Calculated properties

Compound & Space group & Case & Theory & Remark & Result \\
\hline
HfSiO4 & I41/amd & F on O's site next to P on Si's site, charge 0, atom: F with 2 Hf at 2.06 to 2.20 Å and 2 O at 2.38 to 2.46 Å, part of the defect & PBEsol ΔSCF on r2SCAN geometries & such values missed their lab check, which had only other elements & F 1s core-level binding energy shift relative to substitutional F on the O site in charge state +1 -3.10 eV \\
α-cristobalite SiO2(101) surface with 4.9 single silanol groups per nm² & - & band of the Si-O stretch of OH bonded to Si (mixed with the bend of OH bonded to Si; motion of the slab's own bonds; the lower in wavenumber of 2 such; one mode per cell) at the reacting site after the step O-H* + HfCp2Cl2 → O-Hf(C5H5)2Cl* + HCl, 1.6 nm² surface cell & DFT-PBEsol & such values missed their lab check in r2SCAN+rVV10; the product may have lower forms & band position (harmonic approximation) 871 cm^-1 \\
monoclinic zirconium dioxide & - & La-on-Zr substitution, charge +2, spin 3/2, about C1 symmetry, nucleus: Zr with 7 O at 2.03 to 2.33 Å, 9.43 Å from the atom with the most spin & DD-PBE0 on HSE06 geometries & a lower, rearranged state exists & ⁹¹Zr quadrupole coupling constant CQ 25.6 MHz; spin-up minus spin-down electron count in the atom's Voronoi cell 0.006 electrons \\
orthorhombic germanium selenide & - & Cr interstitial & r2SCAN+rVV10 with HSE06 band edges & a lower state may be missing; a further charge may be stable & lowest stable defect charge state -1 e \\
bare W(110) surface & - & surface W atom (bonded to 10 W, and to Cl and Sn of the adsorbate; 0.1 Å above the adsorbate-free surface's top heavy atom; one of 2 alike) beside reacted SnCl4 (split into Sn (on W) and 4 × Cl (on W)), at a coverage of 0.88/nm² & r2SCAN ΔSCF on r2SCAN+rVV10 geometries & its lab check passed, but had no case like this; other products may be lower & W 4f7/2 binding energy (referenced to the Fermi level, calibrated to one measured line) 31.22 eV; ΔEB(W 4f7/2) relative to the substrate line -0.17 eV; initial-state W 4f7/2 chemical shift referenced to the substrate signal -0.06 eV; W 4f7/2 final-state shift vs. the substrate line -0.11 eV \\
amorphous InGaZnO_x (In/Ga/Zn molar ratio 1/3/6) & - & Zn atom (bonded to 4 O; 3.77 Å from the defect) at an O vacancy (charge 0; the missing O was bonded to 1 Ga and 2 Zn; nearest metals Zn at 1.3 Å, Ga at 1.6 Å, Ga at 2.8 Å, Zn at 2.9 Å and Zn at 3.4 Å) & HSE06 on r2SCAN geometries & such values missed their lab check; a learned potential made the glass; the sign means little, as η is near 1 & nuclear quadrupole coupling constant C_Q of ⁶⁷Zn -18.3 MHz \\
Si vacancy near the Al2O3/Si(001) interface & - & 0.4 Å into the Si from interface 2, the lower (001) face of Si against Al2O3, at a site bonded to 2 O + 2 Si, Fermi level at the VBM of Si, against Si & DFT-HSE06 & one site in one model; includes a wider rearrangement of the stack; not converged with the cell's size; not checked against measurements & formation energy of the defect with charge q = 0 3.12 eV; formation energy of the defect with charge q = -1 3.68 eV \\
initially bare Al(111), then modified (added O: 14.5 per nm²) & - & recoil ejection of Al from the surface, kick along the outward normal to the Al atom, which has 9 Al-Al and 3 Al-O bonds to the surface and lies 0.72 Å below the highest atom, 0.83 nm² cell at 0 K, one trajectory after a recoil of 10.19 eV & r2SCAN molecular dynamics & - & displacement of Al along the outward surface normal after 53.35 fs 3.57 Å; displacement of Al along the outward surface normal after 64.4 fs 4.01 Å; displacement of Al along the outward surface normal after 81 fs 4.53 Å; displacement of Al along the outward surface normal after 102 fs 5.04 Å \\
gaseous TaCl4(NH2) & - & name: amidotetrachlorotantalum & binary-encounter-Bethe (BEB) theory on G0W0 levels//ωB97X-D3(BJ) & not checked against measurements & kiz (Maxwellian, Te = 2 eV) 3.7e-16 m³/s; kiz (Maxwellian, Te = 3 eV) 3.7e-15 m³/s; kiz (Maxwellian, Te = 5 eV) 2.7e-14 m³/s; kiz (Maxwellian, Te = 10 eV) 1.5e-13 m³/s \\
non-crystalline Ga-Zn oxide of metal composition Ga:Zn = 5:1 & - & O atom (bonded to 3 Ga and 1 Zn; 2.51 Å from the defect) at an O vacancy (charge 0; the missing O was bonded to 3 Ga and 1 Zn; nearest metals Ga at 1.6 Å, Ga at 1.8 Å, Ga at 2.1 Å, Zn at 2.7 Å and Ga at 3.5 Å) & DFT-r2SCAN & not checked against measurements; a learned potential made the glass; with the core hole its sign may differ & O 1s XPS binding energy shift (initial-state approximation) referenced to the mean of all O sites in the defect-free film 0.44 eV; initial-state chemical shift of the O 1s XPS binding energy from the same atom's defect-free value -0.01 eV \\
single O atom inserted into amorphous W64B20N16 & - & one supercell, highest-energy transition state of the easiest percolating path, with W atoms at 1.97, 2.03 and 2.18 Å, ZPE not included & PBEsol on rescaled r2SCAN geometries & not checked against measurements; a most stable site has a host atom moved to another place, and a lower one may have been missed; an unconverged hop may be higher; for H in metallic glasses such barriers are mostly above the measured ones; a learned potential made the glass & diffusion activation energy 2.16 eV \\
gas-phase oxidative addition IrCp + CH3OH → IrH(CH3O)Cp & - & - & ωB97X-D3(BJ) & - & activation entropy at 298 K and 1 bar relative to the separated reactants on the singlet surface -181.3 J/(mol K); ZPE contribution to ΔH‡ relative to the separated reactants on the singlet surface -4.3 kJ/mol \\